When trigonal BiPdPtSn (P3m1) (1:1 superlattice) is calculated with PET-OMAD-S (machine-learned potential), the mean atomic volume is 21 A^3/atom.